Computed values

| Crystal | Symmetry | System | Method | Remark | Result |
|---|---|---|---|---|---|
| ZrSSe-GaSe heterobilayer in AbbA CbA stacking with ZrSSe uppermost, its Se atoms at the interface, Zr in the middle and S outermost | - | registry given bottom first, anions in caps, strained to a shared lattice constant a | DFT-LDA | not checked against measurements | valence band maximum relative to the vacuum above -5.838 eV; conduction band minimum relative to the vacuum above -5.404 eV |
| Ge-H oxidation of GeH2(GeH3)-H (Ge cluster model) by H2SO5(aq) | - | 3 additional explicit water molecules, 1 M preassociated etchant, single-step oxidation | ωB97M-V/SMD//B3LYP-D4 | this method missed its lab check; B3LYP-D4 and ωB97M-V disagree, so the saddle may be misplaced; probably too high, as this functional overestimates saddles with a long O-O bond; ωB97M-V's barriers for Ge and SiGe are far above those from measured etch rates | gas-phase electronic part of the Gibbs energy barrier at 25 °C 112.2 kJ/mol; continuum solvation part of the Gibbs energy barrier at 25 °C -25.4 kJ/mol; zero-point part of the Gibbs energy barrier at 25 °C -7.7 kJ/mol; thermal enthalpy part of the Gibbs energy barrier at 25 °C 2.6 kJ/mol; entropic (-TΔS) part of the Gibbs energy barrier at 25 °C 43.4 kJ/mol |
| the aqueous oxidation of the Si-Si bond of SiF-Si at a corner of a ten-atom cage cut from silicon and capped with H, as on a (111) face (a cluster model of silicon) by H2O2 with HF | - | 3 further explicit waters, etchant at 1 mol/L, its parts already together, multistep oxidation | r2SCAN-D4/SMD//B3LYP-D4 | this method missed its lab check; a structure keeps a stray imaginary mode | Gibbs energy of the intermediate relative to the separated reactants (adduct, 25 °C) 53.2 kJ/mol |
| bare β-Si3N4(10-10) | - | surface N atom (bonded to 2 Si, and to In of the adsorbate; level with the adsorbate-free surface's top heavy atom; one of 2 alike) beside reacted InMe3 (split into CH3In (on N) and 2 × CH3 (on Si)), coverage 0.76 per nm² | r2SCAN+rVV10 | other products may be lower | bond length N-Si 1.69 Å; bond length N-In (to the adsorbate) 2.09 Å |
| amorphous InGaO_x (In/Ga = 1/5) | - | O atom (bonded to 3 Ga; 2.76 Å from the defect) at an O vacancy (charge 0; the missing O was bonded to 3 Ga; nearest metals Ga at 1.5 Å, Ga at 2.0 Å, Ga at 2.1 Å, In at 3.5 Å and Ga at 3.7 Å) | LAK on r2SCAN geometries | such values missed their lab check; a learned potential made the glass | quadrupole coupling C_Q of ¹⁷O 4.61 MHz |
| hydroxyl-covered (0001) face of alpha-Al2O3 bearing 15.3 bridged OH groups per square nanometre | - | C atom (in a molecule with no bond to the surface; bonded to 2 H and 2 C; one of 4 alike) of intact adsorbed HexSH, adsorbate coverage of 0.73 per nm² | r2SCAN ΔSCF on r2SCAN+rVV10 geometries | its lab check passed, but had no case like this | core-level C 1s binding energy (from the vacuum level of the adsorbate-free surface, calibrated to one measured line) 289.70 eV |
| ordered In0.75Al0.25As | P-43m, no. 215 | substitutional gold on the indium site, alloy with ordered site occupancies | DD-RSH-CAM | a charge may not be stable | lowest stable charge -2 e |
| monoclinic ZrO2 | P2_1/c, no. 14 | substitutional gold on the zirconium site, net magnetization 1 μB (q = -2), 0 μB (q = -3), metastable geometry for q = -3 | r2SCAN meta-GGA | such values missed their lab check | relaxation energy (charge -2, from the geometry of charge -3) 1.39 eV; Huang Rhys factor (charge -2, from the geometry of charge -3) 55; effective phonon energy (charge -2, along the -2/-3 configuration coordinate) 22 meV; relaxation energy (charge -3, from the geometry of charge -2) 1.14 eV; Huang Rhys factor (charge -3, from the geometry of charge -2) 47; effective phonon energy (charge -3, along the -2/-3 configuration coordinate) 20 meV |
| bare Al(111) slab | - | O atom (in CO; bonded to C) of the adsorbed product of the step CoCp(CO)2 → Co(C5H5)(CO)* + CO*, adsorbate coverage of 0.91 per nm² | r2SCAN ΔSCF on r2SCAN+rVV10 geometries | not checked against measurements; the product may have lower forms | core-level O 1s binding-energy shift (relative to O bonded to C in gaseous CoCp(CO)2, after adding the adsorbate-free surface's work function) -2.32 eV; initial-state part of the O 1s shift (relative to O bonded to C in gaseous CoCp(CO)2, after adding the adsorbate-free surface's work function) 0.98 eV; final-state (screening) part of the O 1s shift (relative to O bonded to C in gaseous CoCp(CO)2, after adding the adsorbate-free surface's work function) -3.30 eV |
| amorphous oxide with a metal composition of In:Ga:Zn = 3:1:1 | - | O atom (bonded to 4 In; to 3 In and 1 Ga without the defect; 2.18 Å from the defect) at an O vacancy with one H 2.8 Å away (charge -1; as H on metal; the missing O was bonded to 3 In and 1 Ga; the metals nearest to the vacant site are Ga at 1.4 Å, In at 2.0 Å, In at 2.5 Å, In at 3.6 Å and Ga at 3.9 Å) | HSE06 on r2SCAN geometries | such values missed their lab check; a learned potential made the glass; metals trap two of the electrons, and in HSE06 such forms are almost never as stable as charge +1 | quadrupole coupling C_Q of ¹⁷O 3.64 MHz |
| HfO2 | Pca21 | Sc on Hf's site next to Ti on Hf's site, charge 0, spin 1/2, about C1 symmetry, nucleus: Hf with 7 O at 2.03 to 2.26 Å, 4.65 Å from the atom with the most spin | PBEsol on HSE06 geometries | hardly checked against measurements for such a metal; a lower, rearranged state exists; the electron may be partly the host's own; the isotropic part lacks core polarization | isotropic ¹⁷⁷Hf hyperfine coupling a 1.79 MHz; axial ¹⁷⁷Hf hyperfine coupling b (A∥ = a + 2b) 1.19 MHz |
| aqueous cleavage of the Ga-O bond of Ga(OH)2(H2O)-OIn(OH)2(H2O) (a cluster model of an oxide of In, Ga, Zn or Sn, such as IGZO or ITO) by oxalic acid | - | microsolvated by 3 extra waters, 1 mol/L etchant, metal binds the entering ligand first | PBE0-D3(BJ)/SMD//B3LYP-D4 | this method missed its lab check; includes the metal's uptake of water; the metal may hold too few waters; forms with a further bridge, which can be much lower, were left out | Gibbs energy of the reactant complex relative to the separated reactants (25 °C) -37.6 kJ/mol; Gibbs energy of the first transition state relative to the separated reactants (Ga-O forms, 25 °C) -34.2 kJ/mol; Gibbs energy of the intermediate relative to the separated reactants (with the bond whole and a new group other than water on the metal, 25 °C) -58.9 kJ/mol; Gibbs energy of the second transition state relative to the separated reactants (Ga-O breaks, 25 °C) -7.9 kJ/mol; Gibbs energy of the product complex relative to the separated reactants (25 °C) -42.8 kJ/mol |
| amorphous Ga-Zn oxide (Ga:Zn = 1:1) | - | O vacancy holding one H (charge 0; as H on metal; the missing O was bonded to 1 Ga and 2 Zn; nearest metals Ga at 1.7 Å, Zn at 2.0 Å, Zn at 2.1 Å, Ga at 2.9 Å and Zn at 3.3 Å) | HSE06 on r2SCAN geometries | not checked against measurements; a learned potential made the glass; it may ionize in a larger cell; this form is never the stable one in HSE06 | standard deviation of the whole ESR pattern from In, Ga and H hyperfine splittings 6.5 mT; standard deviation of the whole ESR pattern from In, Ga and H hyperfine splittings (without the nucleus that adds most) 5.1 mT; participation ratio of the spin (as a share of a cell of about 160 atoms) 0.037 |
| cleavage of Si3H8* into SiH3SiHSiH3* + H* on a CoSi2(111) slab terminated by Si and pre-covered by 3.6 CO per nm² | - | 1.12 nm² surface supercell | harmonic transition-state theory on optB88-vdW//rev-vdW-DF2 | the same calculation in rev-vdW-DF2 missed its lab check on clean surfaces' barriers; an adsorbed state may be short-lived | log10 of the backward rate constant in s⁻¹ (300 °C, per site at unit coverages) 4.0 |
| tantalum nitride TaN | P-62m, no. 189 | interstitial oxygen (O_i) diffusion, kick-out path with O replacing N, parallel to [001], the direction of lowest diffusivity | PBEsol + harmonic transition-state theory on rescaled r2SCAN geometries and vibrations | not checked against measurements; a lower path may have been missed | log10 of the diffusivity in m²/s (100 °C) -69.5; log10 of the diffusivity in m²/s (400 °C) -40.9; log10 of the diffusivity in m²/s (800 °C) -27.6; activation energy of diffusion (Arrhenius slope at 400 °C) 4.77 eV; log10 of the diffusion prefactor D0 in m²/s (400 °C) -5.2 |
| cubic Y2O3 | - | pair made of interstitial hydrogen and substitutional fluorine on the oxygen site, charge -1, spin 1/2, about C1 symmetry, nucleus: O with 4 Y at 2.22 to 2.30 Å, 4.05 Å from the atom with the most spin | r2SCAN on HSE06 geometries | in a test radical the isotropic part was over 25% off the all-electron value | isotropic ¹⁷O hyperfine coupling a -16.9 MHz; axial ¹⁷O hyperfine coupling b (A∥ = a + 2b) -3.85 MHz |
| amorphous Ga-Zn oxide (Ga:Zn = 1:5) | - | Zn atom (bonded to 4 O; 3.90 Å from the defect) at interstitial H (charge -1; as H on metal; nearest metals Zn at 1.7 Å, Zn at 1.8 Å, Zn at 2.8 Å, Zn at 3.3 Å and Zn at 3.4 Å) | r2SCAN meta-GGA | not checked against measurements; a learned potential made the glass; usually not the lowest form at this charge; without the cell's charged background, about 0.2 eV higher per unit of positive charge; with the core hole its sign may differ | initial-state Zn 1s binding-energy shift (relative to its element's mean in the defect-free film) -0.18 eV; initial-state Zn 1s binding-energy shift (relative to the same atom without the defect) -0.09 eV |
| an extra Pt atom in amorphous TaC | - | relaxed from the largest voids, mean over sites | RPBE on r2SCAN geometries | the same calculation in r2SCAN missed its lab check; a learned potential made the glass; the glass settled further at some sites; some hops end in hardly any well; single hops understate the barrier to diffusion | barrier of the easiest single hop 1.74 eV; solution energy at the easiest hop's saddle (against bulk Pt) 1.24 eV |
| gas-phase ion-pair formation e⁻ + Hdmae → NMe2⁺ (rearranged) + CH2CH2OH⁻ + e⁻ | - | parent molecule: 2-dimethylaminoethanol | CCSD(T)//ωB97X-D3(BJ) | not checked against measurements | thermochemical threshold energy at 0 K 8.53 eV |
| Nb3Al | Pm-3n | free-standing 0.58 nm diameter [110] nanowire, 11 atoms per repeat, as Al3Nb8 | r2SCAN meta-GGA | - | share of the bulk's bonds lost in the ideal cut (bonds of up to 3.49 Å) 50 %; share of undercoordinated atoms in the ideal cut 100 % |
| Si3Ge (P-4m2) doped with beryllium to 7.5×10²⁰ cm⁻³ (6.25% of the germanium sites) | - | ordered-alloy model without spin-orbit coupling, periodic arrangement of neutral dopant atoms, undoped bulk r2SCAN cell dimensions | HSE06 on r2SCAN geometries | not checked against measurements | shift of the valence band edge on doping (aligned at the host's cores) 0.245 eV; spectral weight kept by the valence band edge 95 %; share of the valence band edge on Be 3.8 %; shift of the conduction band edge on doping (aligned at the host's cores) 0.120 eV; spectral weight kept by the conduction band edge 93 %; share of the conduction band edge on Be 0.7 % |
| bare Ir(111) | - | W atom (bonded to 6 Cl, and to Ir of the surface) of intact adsorbed WCl6, coverage 0.98 per nm² | PBEsol ΔSCF on r2SCAN+rVV10 geometries | not checked against measurements; at best metastable, as a reacted form is lower; less sure for a transition metal in a compound | core-level W 4f7/2 binding-energy shift (relative to W bonded to 6 Cl in gaseous WCl6, after adding the adsorbate-free surface's work function) -4.01 eV |
| germanium-doped cubic BN (space group F-43m), 3.12% B-site substitution, 2.7×10²¹ cm⁻³ | - | non-SOC calculation, ordered array of neutral impurities, host at its undoped r2SCAN lattice constants | HSE06 on r2SCAN geometries | not checked against measurements | band velocity relative to the undoped band's (corrected for the array's band folding, at the Fermi surface) 1.01; spectral weight kept by the unfolded band (at the Fermi surface) 96 %; share of the band on Ge (at the Fermi surface) 9.8 %; share of the band on the replaced atom before doping (at the Fermi surface) 1.9 % |
| MgZnO2 | Pmc21 | Rh on Zn's site, an ordered alloy | r2SCAN meta-GGA | the spin is unsure | unpaired electrons (charge +3) 0.0; unpaired electrons (charge +2) 1; unpaired electrons (charge +1) 2; unpaired electrons (charge 0) 3; local moment on the Rh atom (charge +2, in its PAW sphere) 0.64 μB; local moment on the Rh atom (charge +1, in its PAW sphere) 1.43 μB |
| Al-Sc compound Al2Sc | Fd-3m, no. 227 | free-standing (100) slab, 1.83 nm thick,, 19-layer slab, both surfaces Al-terminated, T = 300 K, transport along the lower-conductance in-plane <110> direction, atomic-sphere projection | r2SCAN meta-GGA | - | share of the ballistic conductance (layer 13 from the top, Al) 1.5 %; share of the ballistic conductance (layer 14 from the top, Sc) 8.3 %; share of the ballistic conductance (layer 15 from the top, Al) 1.5 %; share of the ballistic conductance (layer 16 from the top, Sc) 6.7 %; share of the ballistic conductance (layer 17 from the top, Al) 1.3 %; share of the ballistic conductance (layer 18 from the top, Sc) 8.1 % |
| V_O defect in the interface region of GeO2 on Ge(001) | - | 2.7 Å from interface 1 in a-GeO2, coordinated by 2 Ge | HSE06 hybrid DFT | one site in one model; its rebonding leaves an atom further out short of a bond | net spin moment (charge state -2) 0.00 μB; shortest distance across the vacancy, Ge-Ge (charge state -2) 4.98 Å |
| amorphous InGaO_x (In/Ga = 1/1) | - | random atom, non-defective | LAK ΔSCF on r2SCAN geometries | not checked against measurements; a learned potential made the glass | core-level O 1s binding-energy shift (relative to its element's mean in the defect-free film, mean over the 7 sites where it's bonded to 3 In) -0.57 eV; core-level O 1s binding-energy shift (relative to its element's mean in the defect-free film, mean over the 6 sites where it's bonded to 3 In and 1 Ga) 0.14 eV; core-level O 1s binding-energy shift (relative to its element's mean in the defect-free film, mean over the 3 sites where it's bonded to 4 In) -0.03 eV; core-level O 1s binding-energy shift (relative to its element's mean in the defect-free film, mean over the 17 sites where it's bonded to 1 In and 2 Ga) 0.16 eV |
| amorphous In-Ga oxide (In:Ga = 3:1) | - | O atom (bonded to 2 In and 1 Ga; 3.63 Å from the defect) at an O vacancy (charge +2; the missing O was bonded to 3 In and 1 Ga; nearest metals Ga at 2.0 Å, In at 2.3 Å, In at 2.7 Å, In at 2.8 Å and In at 3.1 Å) | r2SCAN meta-GGA | such values missed their lab check; a learned potential made the glass | quadrupole coupling C_Q of ¹⁷O 5.19 MHz; field-gradient asymmetry η 0.28 |
| the reaction MoF5* + Zn* → MoF4* + ZnF* on Mo(110) precovered with 14.3 Zn per nm² | - | 1.12 nm² cell | rev-vdW-DF2 | the saddle has no imaginary mode on a rigid slab; the barrier may be too low, as DFT didn't follow the whole path; DFT didn't follow the whole path | Mo-F distance in the transition state (breaking bond) 2.17 Å; F-Zn distance in the transition state (forming bond) 2.27 Å; net Bader charge on the adsorbate in the transition state -1.23 e |
| titanium silicide Ti5Si3 | P6_3/mcm, no. 193 | interstitial nitrogen (N_i) diffusion | r2SCAN+rVV10 on rescaled r2SCAN geometries | not checked against measurements | migration barrier for diffusion along [001] (without zero-point energy) 3.23 eV; migration barrier for diffusion along [001] (with zero-point energy from r2SCAN) 3.22 eV |
| amorphous In-Ga-Zn oxide (In:Ga:Zn = 1:3:6) | - | metal with a share of the trapped electrons at interstitial H (charge -1; with two electrons trapped on metals) | HSE06 ΔSCF on r2SCAN geometries | not checked against measurements; a learned potential made the glass; some sites may ionize in a larger cell; most sites include a lasting rearrangement of the glass; most sites are probably less stable than at charge +1 | scatter (1σ) of the core-level In 3d binding-energy shift (over 17 sites where that is In) 0.32 eV; scatter (1σ) of the core-level Zn 2p binding-energy shift (over 29 sites where that is Zn) 0.36 eV |
| hafnon (HfSiO4) | - | substitutional nickel on the hafnium site, spin magnetic moments of 2 and 1 μB in charge states -2 and -3, respectively | HISS | this method missed its lab check | transition level above valence band (-2/-3) 7.25 eV; transition level below conduction band (-2/-3) 0.96 eV |